HSE06 run on GaAlSb2 in P-4m2, H on Sb's site, an ordered alloy finished: nearest-neighbour H–Al distance, charge state +2 = 1.91 Å, H dopant offset from the lattice site at q = +2 = 1.11 Å, nearest-neighbour H–Al distance, charge state 0 = 1.70 Å, H dopant offset from the lattice site at q = 0 = 1.31 Å, nearest-neighbour H–Al distance, charge state -2 = 1.67 Å, H dopant offset from the lattice site at q = -2 = 1.23 Å